Computed values

wurtzite AlN [P63mc], Cd on Al's site, charge 0, spin 1/2, about C3v symmetry, nucleus: Al with 4 N at 1.89 to 1.92 Å, 7.14 Å from the atom with the most spin by HSE → quadrupole coupling eQVzz/h of ²⁷Al 2.27 MHz, field-gradient asymmetry η 0.00, net spin on the atom (in its Voronoi cell) 0.002 electrons, net p spin on the atom (in its PAW sphere) 0.001 electrons
corundum (Al2O3), Al-site C adjacent to O-site F, charge +1, spin 1/2, about C1 symmetry, nucleus: Al with 5 O at 1.83 to 2.13 Å and 1 F at 1.85 Å, 3.17 Å from the atom with the most spin by DD-PBE0 on HSE06 geometries → quadrupole coupling eQVzz/h of ²⁷Al -6.91 MHz, net spin on the atom (in its Voronoi cell) 0.007 electrons